First-principles data

tetragonal Hf$_2$Au$_3$Cu (110) [P4mm], film 9.8 angstroms in thickness
functional: optB88-vdW
remark: doubtful
average DOS within approximately ±0.2 eV of the Fermi level: 0.358 states/eV per atom